When orthorhombic Ga₂Ba₅ [Ibam] is calculated with r²SCAN, the logarithmic volume derivative of the magnetic moment is 7.95 and the modulus of hydrostatic compression is 14.3 GPa. When orthorhombic Zn₃Ir [Pmmn] is calculated with r²SCAN, the interband imaginary permittivity ε″ at 0.5 eV is 28, the interband imaginary permittivity ε″ at 0.75 eV is 41, the interband imaginary permittivity ε″ at 1 eV is 34, the interband imaginary permittivity ε″ at 1.25 eV is 30, the interband imaginary permittivity ε″ at 1.5 eV is 21 and the interband imaginary permittivity ε″ at 2 eV is 23. When FrLiCdSe2 [I-4m2] is calculated with HSE, the calculated band-gap energy is 2.5 eV. We ran HSE on hexagonal SnIrLaH₂ [P6₃/mmc] and found that its calculated band-gap energy is 0.0 eV.